Q: What does transition-state theory on ωB97M-V//r²SCAN+rVV10 give for the reaction PH2(tBu) → PH2* + tBu* (opening one of the surface's Si-O bonds; PH2(tBu) = (tert-butyl)phosphine) on dehydrated a-SiO2 (1.4 free OH nm⁻², strained and exposed Si) (A = 1.45 nm², P = 10 Pa) (remark: r2SCAN+rVV10 missed its lab check on sticking probabilities; one patch of a glass that a learned potential made; the product can fall back, so it assumes a further step that takes 1 s; the slab has a lower form; with estimated vibrations)?
A: The log10 of the net rate per site in s⁻¹ at 150 °C, for this reaction in the absence of competing ones is -12.0, the log10 of the net rate per site in s⁻¹ at 250 °C, for this reaction in the absence of competing ones is -9.6, the log10 of the net rate per site in s⁻¹ at 350 °C, for this reaction in the absence of competing ones is -8.1 and the log10 of the net rate per site in s⁻¹ at 450 °C, for this reaction in the absence of competing ones is -7.6.

Q: What does r²SCAN+rVV10 give for wurtzite-structure GaN with 33.3% of its cation sites occupied by Y (fully relaxed, single Ga32Y16N48 SQS)?
A: The average Born effective charge of Ga perpendicular to the c axis is 2.71 e, the mean Z*_∥(Ga), parallel to c is 2.77 e, the average Born effective charge of Y perpendicular to the c axis is 3.19 e, the mean Z*_∥(Y), parallel to c is 3.44 e, the average Born effective charge of N perpendicular to the c axis is -2.87 e and the mean Z*_∥(N), parallel to c is -3.00 e.

Task: estimate the CCSD(T)//ωB97X-D3(BJ) result for the gas-phase dissociative electron attachment e⁻ + BH2(NMe2) → BH(NMe2) + H⁻ (remark: not checked against measurements).
Answer: 0 K thermochemical threshold energy 3.81 eV

Q: What does r2SCAN give for H_i in amorphous InGaZnO4 (168-atom supercell, sample 1) (remark: a learned potential made the glass; not checked against measurements)?
A: The mean ΔE over all O sites (reference: most stable form found), charge +1 is 0.80 eV and the standard deviation of the energy over all O sites, charge +1 is 0.36 eV.

Task: estimate the r²SCAN+rVV10 result for Si2H6 adsorbed on the hydroxylated (0001) surface of α-Al2O3, with 15.3 bridging OH groups per nm² (associative (non-dissociative) adsorption at 0.73 nm⁻²) (remark: some Bader basins are ill defined).
Answer: net charge of the adsorbed species by Bader partitioning 0.01 e

Task: estimate the CCSD(T)//ωB97X-D3(BJ) result for the gas-phase ion-pair formation e⁻ + Re(NMe2) → Re⁺ + NMe2⁻ + e⁻ (remark: not checked against measurements).
Answer: 0 K thermochemical threshold energy 9.32 eV

Q: What does PBEsol on r²SCAN+rVV10 geometries give for rutile TiO2 with 2 Al_Ti and 1 V_O per 8-f.u. cell (lowest-energy arrangement considered, (101) film with in-plane lattice parameters fixed to those of MoO2, SG P1, axes as in ideal rutile) (remark: not checked against measurements)?
A: The average Born effective charge of O along the a axis is -2.25 e, the average Z*_bb(O) is -2.38 e and the avg. O Born effective charge (BEC, cc component) is -2.98 e.

Q: What does ωB97M-V//PBE0-D3(BJ) give for gaseous SCl?
A: The ground-state multiplicity is 2.

Task: estimate the r²SCAN+rVV10 result for the reaction Zr(NMe2)4 → Zr(NMe2)3* + NMe2* (with further changes of bonds; Zr(NMe2)4 = tetrakis(dimethylamido)zirconium) on hydroxylated m-ZrO2(-111) with 4.5 bridging OH/nm² (1.33 nm² supercell) (remark: this method missed its lab check on barriers; a lower path may exist; includes a rearrangement of the surface).
Answer: activation energy E_a referenced to the adsorbed state 1.43 eV

Task: estimate the HISS result for an O vacancy near the interface of Al2O3 on Si(001) (0.2 Å into the amorphous Al2O3 from interface 1, the upper (001) face of Si against Al2O3, total charge +1, reaction: H in the O vacancy → the vacancy + H on a nearby anion) (remark: one path at one site in one model; more than one step, with one saddle converged; not checked against measurements).
Answer: E_a,fwd 2.21 eV and reverse reaction barrier 2.18 eV

Task: estimate the r²SCAN+rVV10 result for a C atom (bonded to 2 O and C) of intact adsorbed acetic acid on clean Ge(100)-p(2×2) with buckled dimers (adsorbed at an areal density of 0.78/nm²).
Answer: distance from C to its nearest bonded O neighbour 1.24 Å, largest bonded C–O distance 1.30 Å, bonded C–C distance 1.49 Å and vertical offset Δz from the highest non-H atom of the pre-adsorption surface 2.3 Å

Task: estimate the BEEF-vdW on rescaled rev-vdW-DF2 geometries result for nitrogen in-diffusion at Ru(0001) (θ_N = 10.5 nm⁻² (6 atoms/cell), least-bound adatom, IS: lowest on-surface minimum, FS: lowest subsurface minimum at depth ≤ 2.15 Å, rest of the adlayer still adsorbed) (remark: not checked against measurements; metastable, as a structure with two adatoms bonded lies lower).
Answer: overall barrier height excluding zero-point energy 1.72 eV

Q: What does r2SCAN give for an Li atom inserted into amorphous SiO2 (charge state q = +1, lowest-energy site per supercell, averaged over supercells) (remark: this method missed its lab check; a learned potential made the glass)?
A: The d_NN of Li is 1.94 Å.

Q: What does harmonic transition-state theory on r²SCAN+rVV10//rev-vdW-DF2 give for the reaction EtCpH* → (EtCp)* + H* on Rh(111) (EtCpH: 1-ethylcyclopentadiene) (remark: the same calculation in rev-vdW-DF2 missed its lab check on barriers; the slab's lower magnetic state isn't used)?
A: The log10 of the rate constant of the forward reaction in s⁻¹ at 200 °C is 11.5, the log10 of the rate constant of the forward reaction in s⁻¹ at 300 °C is 11.9, the log10 of the rate constant of the forward reaction in s⁻¹ at 400 °C is 12.1, the 300 °C reverse rate constant per site at unit coverages, log10(k/s⁻¹) is 4.5 and the log10 of the reactive sticking coefficient at 300 °C is 0.0.

Q: What does optB88-vdW//rev-vdW-DF2 give for SiBr2N(CH3)2 adsorbed on Sc/Si-terminated ScSi(010) (axes c < a < b) (remark: the same calculation in rev-vdW-DF2 missed its lab check; some starts fell apart, so it may be short-lived)?
A: The formation energy relative to CH4(g), NH3(g), SiH4(g), HBr(g) and H2(g) is -2.60 eV.

Task: estimate the scalar-relativistic r²SCAN result for the Li–C pair (neutral atoms, isolated) (lowest potential curve found, separated-atom asymptote set to zero) (remark: not checked against measurements).
Answer: energy relative to the separated atoms at R = 1.2 Å 2.376 eV, energy relative to the separated atoms at R = 1.3 Å 0.383 eV, energy relative to the separated atoms at R = 1.4 Å -0.958 eV and energy relative to the separated atoms at R = 1.5 Å -1.830 eV